Calculated properties

tetragonal BaTiO3(100) deposited on cubic BN(100) by r2SCAN+rVV10 -> shortest interfacial contact distance 1.37 Å